Computed values

We ran rev-vdW-DF2 on the reaction W(CH3)6* → W(CH3)5* + CH3* on Si-terminated tetragonal WSi2(112) precovered with 4.8 CH3 per nm² (1.24 nm² cell) (remark: the layer rearranges into a higher form than its reference, and a lower one may exist) and found that its transition-state W–C bond length for the bond being broken is 2.37 angstrom, its abs(ν_imag) at the TS, rigid slab is 412 cm-1, its net adsorbate charge at the transition state from Bader analysis is -0.08 e and its zero-point energy correction to the forward activation energy is -0.04 eV.